crystal & space group & method & remark & net magnetic moment [μB per atom] \\
\hline
CsSiF5 & C2 & r²SCAN+rVV10 & - & 0.00 \\
HgTiO3 (mercury titanate) & C2/m & HSEsol & - & 0.00 \\
Sr2XeF8 & P4/mnc & r²SCAN+rVV10 & - & 0.00 \\
GdTi14Ge16TaO48 & R3 & r²SCAN+U+rVV10 & the magnetic order is undecided & 0.09 \\
Ti6MnCu4Cd2 & I4/mmm & r²SCAN & the magnetic order is undecided & 0.14 \\
TlBa2ReO6 & C2/m & r²SCAN & - & 0.00 \\
RbKCu2Te2 & P2/m & r²SCAN & - & 0.00 \\
V2W3O14 & R-3m & r²SCAN+rVV10 & - & 0.00 \\
SrCa2Pb4S7 & C2/m & r²SCAN+rVV10 & - & 0.00 \\
CuZr8N8S5 & P2/m & r²SCAN & - & 0.00 \\
La3As2Se & Immm & GGA-PBEsol & - & 0.00 \\
Cs2NaBiO3 & P213 & HSE & - & 0.00 \\
Cu5Sn6Sb2 & R-3m & r²SCAN+rVV10 & - & 0.00 \\
LiPrSiO4 & I-4 & r²SCAN & 4f moments left out & 0.00 \\
Sr2Ca7(O2)(OH)16 & C2/m & r²SCAN & - & 0.00 \\
Ni2IrGe3 & Cmmm & r²SCAN & - & 0.00 \\